a-InGaZnO4 cooled at a rate of 270 × 10¹² K/s, Zn atom (neighbours O at 1.95, 2.04 and 2.05 Å; H at 1.61 Å; nearest metal Zn at 2.75 Å; 1.61 Å from the defect) at an O vacancy holding two H (charge 0; as two H on metals; the missing O was bonded to 3 Zn; nearest metals Zn at 1.6 Å, Zn at 2.1 Å, Zn at 2.3 Å, Zn at 3.1 Å and In at 3.7 Å) | r²SCAN ΔSCF (remark: not checked against measurements; a learned potential made the glass) | ΔEB(Zn 2p) with respect to the pristine-film Zn average: 0.09 eV